DFT results

[rev-vdW-DF2] TiSn2Pt2Se10 in C2/m, No. 12: volume = 23.5 Å³ per atom
[DFT (PBEsol)] WPt2S4Te2 in C2/m, No. 12 (remark: doubtful: a missing or small moment may come from starting with too little spin, or none): density of states within about 0.2 eV of the Fermi level = 0.687 states/eV per atom
[DFT (PBEsol)] Ni7Pt2 in P-31m, No. 162: magnetic moment = 0.55 μB per atom
[r²SCAN+D3(BJ)-ATM] C22H32Se4 in P-1, No. 2 (remark: doubtful): electron effective mass = 6.66 electron masses
[DFT (r2SCAN)] V3IrRh in Cmcm: density of states within about 0.4 eV of the Fermi level = 0.969 states/eV per atom, energy relative to the Cmmm order = -0.142 meV/atom
[DFT (LDA)] Ag3CuSe2 in R32, No. 155, -1.5% biaxial strain in the (11-20) plane: density of states within about 0.2 eV of the Fermi level = 0.049 states/eV per atom, energy relative to the unstrained cell = 3.078 meV/atom, mean in-plane stress, positive in tension = -1.724 GPa
[DFT (r2SCAN)] Ga4AlBP4Sb2 in Cm, No. 8: mean distance from the P site to its first shell of neighbours = 2.280 Å
[PET-OMat-S (machine-learned potential)] CsRhS2 in R-3m, No. 166: formation energy = -0.69 eV per atom